First-principles data

formula & case & functional & remark & initial-state component of the Ga 2p CLS vs. the same atom in the defect-free cell [eV] & final-state (screening) contribution to the Ga 2p binding energy shift relative to the same atom in the defect-free structure [eV] \\
\hline
amorphous Al2O3 on amorphous InGaZn4O7 & Ga atom (bonded to 4 O at 1.82 to 1.90 Å; 3.2 Å from the defect's centre; 3.5 Å into the amorphous InGaZn4O7 from the interface) at an O vacancy with added N (charge +2; spin moment 1 μB; 0.6 Å into the amorphous InGaZn4O7 from the interface) in a stack & PBEsol ΔSCF on HSE06 geometries & atoms' shifts narrowly missed their lab check; one small model of the interface; includes a wider rearrangement of the stack & 0.19 & -0.08 \\